Formula & Space group & Case & Theory & Calculated Eg^dir [eV] \\
\hline
monoclinic selenium disulphide (SeS₂) & C2, #5 & biaxial ε∥ = -2%, (010) plane & PBE0 & 3.381 \\
LaSc2AlN4 & I-4m2 & - & r²SCAN & 0.188 \\